Computed values

Al3GaNb4Ta2 in Amm2, No. 38 (elements: Nb and Ta) was studied in r²SCAN+rVV10, where its formation energy E_f of the most favorable Nb–Ta swap defect equals 0.20 eV.